According to r2SCAN, monoclinic In2 O7 Ti2 [C2/m, monoclinic] has a magnetic moment per atom of 0.00 μ_B/atom.
At the r2SCAN+rVV10 level, the (100) surface plane of monoclinic Hg2 Te5 Tl5 [C2/m, monoclinic] shows an electron work function of 4.37 eV.
At the r2SCAN level, the (013) surface plane of orthorhombic Ni2 P4 Sr1 [Fddd, orthorhombic] (spin polarisation off) shows a γ_surf of 0.81 J/m^2.
According to HSE06, on the structure from r2SCAN, of the electrons alone, at long wavelengths, SnAs4O12 [Pbcn] has a birefringence at the HSE06 level of 0.042 and a HSE06 refractive index of 1.620.
At the HSE06 with spin-orbit coupling level, trigonal P1 Rb1 Se3 [P3121, trigonal] shows a Rashba character of the spin texture around the valence band maximum in HSE06 of 0.00 %.
According to r2SCAN, orthorhombic Cu1 Fe2 Ge2 [Pnma, orthorhombic] has a bulk elastic modulus of 124 GPa.
At the PBEsol level, rhombohedral Sb1 Si1 Te3 [R-3, rhombohedral] shows a shear modulus G of 14 GPa and an E of 34 GPa.
According to r2SCAN, BiZn2VO6 [P-1] has a ρ of 6.21 g/cm3, an energy relative to the most stable decomposition products of 4 meV per atom and a cohesive energy of 4.59 eV atom⁻¹.
According to r2SCAN, monoclinic Co2 Fe6 Mn1 [C2/m, monoclinic] has a magnetic moment per atom of 2.55 μ_B/atom.
According to Boltzmann equation in r2SCAN+U, monoclinic O6 Ti1 V2 [Cm, monoclinic] has a relative contribution of phonon coherences to the lattice thermal conductivity at 300 K (BTE, r2SCAN+U) of 5.19 % and a mean relative phonon linewidth at 300 K (BTE, r2SCAN+U) of 2.38 %.
According to r2SCAN, tetragonal O6 Pb2 Pt1 [P42/mnm, tetragonal] has a ΔEf of -0.85 eV atom⁻¹.
According to r2SCAN, trigonal C3 Hf1 Ta2 [P-3m1, trigonal] has a magnetic moment per atom of 0.00 μ_B/atom.
At the r2SCAN level, orthorhombic B1 N1 Ti2 [Cmcm, orthorhombic] shows a volume per atom of 10.1 Å^3/atom.
According to HSE06, orthorhombic In1 S3 Sm1 [Pnma, orthorhombic] (temperature: 300) has a largest eigenvalue of the κl tensor at 300 K (HSE06 + BTE) of 1.31 W/m-K, a mean lattice contribution to the thermal conductivity at 300 K with all elements monoisotopic (Boltzmann equation, HSE06) of 1.06 W/m-K, a relative weight of the four-phonon channel in the scattering of phonons that carry heat, from HSE06-based Boltzmann transport at 300 K of 9.1 %, a thermal-conductivity-weighted median phonon mean free path at 300 K from HSE06 BTE calculations of 5.0 nm, a lattice thermal conductivity along the a axis at 300 K from the Boltzmann transport equation with HSE06 of 0.89 W/m-K and a lattice thermal conductivity κb at 300 K from HSE06 BTE calculations of 1.31 W/m-K.
At the r2SCAN level, hexagonal La1 Sn1 Zn1 [P63/mmc, hexagonal] shows a ΔEf of -0.77 eV atom⁻¹.
According to LDA, orthorhombic Ca1 Rh1 Sr2 [Cmcm, orthorhombic] has a shear modulus G of 14 GPa and an E of 34 GPa.